Simulation summary

Compound & Space group & Case & Method & Remark & Result & experimental value \\
\hline
TiBr3 & R-3 & sheet, 2 layers & r2SCAN & doubtful: the run may have ended in a false, metastable or unconverged electronic or spin state & vacuum work function 5.2 eV & - \\
AlGa2As3 & Cm & S incorporated on the As sublattice (site 5 of 6), 8.33% S & PBEsol & - & lattice parameter a 20.85 Å; length of lattice vector b 4.041 Å; c 6.973 Å; mean dopant-site bond length (CN = 4) 2.477 Å; atomic volume change ΔΩ/Ω_0 0.196 % & - \\
fluorite cadmium(II) fluoride & Fm-3m & (110)-oriented surface, 7.5 Å film & LDA & - & specific surface energy 0.7 J/m² & - \\
GdPt2Sn & P63/mmc & - & PBE & - & mean density of states in a window of roughly ±0.4 eV centred on E_F 0.468 states/eV per atom; spin polarization around the Fermi energy -9.42 %; largest single-site spin moment (m_max) 6.970 μ_B & - \\
ZrGeO4 (zirconium orthogermanate) & I4_1/a & (001)-oriented surface, 10.5 Å film & PBEsol & - & electron affinity χ 3.7 eV & - \\
MoZr3N4 & P-6m2 & (11-20)-oriented surface, 4.7 Å film & MACE-MPA-0 (machine-learned potential) & - & specific surface energy 1.9 J/m² & - \\
MoTiN2 & P-6m2 & (11-20)-oriented surface, 7.2 Å film & PBE & - & mean density of states in a window of roughly ±0.2 eV centred on E_F 0.670 states/eV per atom & - \\
ordered AlAs0.375P0.125Sb0.5 & R3m & - & PBE & - & computed electronic band gap 0.5 eV & - \\
ordered Mg0.2Hg0.8S & I-4m2 & (100)-oriented surface, 4.1 Å film & PBE+D3 & - & E_vac − E_VBM 5.4 eV & - \\
LiInO & P4/mmm & (110)-oriented surface, 10.7 Å film & PBE & - & mean nearest-neighbour (NN) spacing 2.116 Å; film thickness t from the outermost nuclear positions 9.159 Å; minimum nearest-neighbour distance 1.971 Å & - \\
full-Heusler Co2ZrGa & Fm-3m & (110) surface, 8.5 Å film & r2SCAN & - & computed electronic band gap 0.0 eV & - \\
ScSn3 & P63/mmc & neutral Sc vacancy, 24-atom cell & PBEsol & - & mean density of states in a window of roughly ±0.4 eV centred on E_F 0.559 states/eV per atom & - \\
Ti2ZrHf3N6 & P-1 & Nb incorporated on the Ti sublattice, 1 in 4 & PBEsol & - & substitution energy E_sub 1.2 eV & - \\
ordered InP0.5Sb0.5 & P3m1 & neutral P-on-In antisite defect (next to 1 P and 3 Sb), 36-atom cell & PBE & - & average outward breathing displacement of the defect's nearest neighbours -0.121 Å; greatest distance moved by any host atom 0.153 Å & - \\
ordered In0.5Ga0.25Al0.25Sb0.75As0.25 & Pmm2 & - & PET-OMat-S (machine-learned potential) & - & longitudinal sound velocity v_l (polycrystalline) 3.859 km/s; transverse acoustic velocity v_T in polycrystalline form 2.164 km/s; Debye temperature derived from elastic moduli 227.0 K & - \\
fcc nickel & - & - & PBE & - & net spin moment 0.7 μB per atom & saturation moment per atom = 0.6 μB (fcc) \\